Simulation summary

Within HISS, an O vacancy near the interface of orthorhombic HfO2(100) on amorphous SiO2 (4.5 Å into the orthorhombic HfO2 from interface 1, at a site bonded to 3 Hf) (remark: one site in one model; a metastable level in HSE06; the same calculation in HSE06 missed its lab check) is found to have an E_t − E_V (0/-1, o-HfO2) of 6.27 eV and an E_t − E_V (-1/-2, o-HfO2) of 5.96 eV.